Ge₃SCl₄ [Cc, #9] was studied in r2SCAN+rVV10, where its band centre from the valence band top (filled shells, Cl 3p) equals -2.74 eV.

Within GW (G₀W₀@r2SCAN), PtGeS₃ [C2/m, #12] is found to have a calculated least direct gap of 2.18 eV, a quasiparticle weight at valence top of 0.76, a quasiparticle weight at conduction bottom of 0.80, a calculated band gap with spin-orbit coupling of 2.12 eV and a calculated least direct gap with spin-orbit coupling of 2.12 eV.